First-principles data

## SiCl adlayer on the Si-terminated CoSi₂ (111) facet, periodic surface cell of 1.12 square nanometres
rev-vdW-DF2 results
WF at 0.9 per nm²: 5.21 eV
layer-averaged Bader charge of the adsorbates at a surface density of 0.9 nm⁻²: 0.12 e
WF at 5.4 per nm²: 4.97 eV
layer-averaged Bader charge of the adsorbates at a surface density of 5.4 nm⁻²: 0.04 e
WF at 8.1 per nm²: 4.85 eV
layer-averaged Bader charge of the adsorbates at a surface density of 8.1 nm⁻²: 0.05 e

## adlayer of atomic N on Mo/N-terminated β-Mo2N(001), periodic surface cell of 1.08 square nanometres
rev-vdW-DF2 results
remark: the surface itself rearranges; a forced packing, past saturation
WF at 17.6 per nm²: 7.99 eV
layer-averaged Bader charge of the adsorbates at a surface density of 17.6 nm⁻²: -0.85 e

## Cu(110) + 16.7 Cl/nm² (adsorbed on the bare surface), in-plane supercell area: 0.72 nm2
RPBE//r²SCAN+rVV10 results
remark: a rebuilt layer, which a real surface needn't reach; r2SCAN+rVV10 missed its lab check on level shifts
work function Φ: 5.42 eV
ΔΦ relative to the unmodified surface: 1.12 eV

## Si-terminated C49-TiSi₂(021) (unit cell with a < c < b) with an adsorbed layer of OH, periodic surface cell of 1.36 square nanometres
rev-vdW-DF2 results
remark: the surface itself rearranges; lies above a mixture of thinner and denser layers in rev-vdW-DF2
WF at 14.7 per nm²: 3.51 eV
layer-averaged Bader charge of the adsorbates at a surface density of 14.7 nm⁻²: -0.80 e

## an adlayer of SiH on Co(0001), 0.85 nm² cell
rev-vdW-DF2 results
remark: lies above a mixture of thinner and denser layers in rev-vdW-DF2
WF at 16.5 per nm²: 4.28 eV
layer-averaged Bader charge of the adsorbates at a surface density of 16.5 nm⁻²: 0.18 e

## NH adsorbed on Ru(0001), periodic surface cell of 1.02 square nanometres
rev-vdW-DF2 results
WF at 13.8 per nm²: 1.98 eV
layer-averaged Bader charge of the adsorbates at a surface density of 13.8 nm⁻²: -0.63 e
WF at 15.7 per nm²: 1.84 eV
layer-averaged Bader charge of the adsorbates at a surface density of 15.7 nm⁻²: -0.62 e

## Al in Fm3̄m, No. 225, freestanding 1.15 nm thick membrane with (111) surface orientation, made, 5 layers of atoms, upper face decorated with ordered hydrogen adatoms at an areal density of 7.3 nm⁻²
DFT-r2SCAN results
remark: this method missed its lab check on elements' work functions; the adsorbed layer is unstable against desorbing as molecules
average work function of the top and bottom surfaces: 4.01 eV

## MoSi₂ in I4/mmm, No. 139, freestanding 1.95 nm thick membrane with (001) surface orientation, made, slab of 15 atomic layers cleaved to leave Si 1.29 Å above the underlying Mo plane on each face
RPBE on rescaled r²SCAN geometries results
remark: this method missed its lab check on elements' work functions
work function: 4.42 eV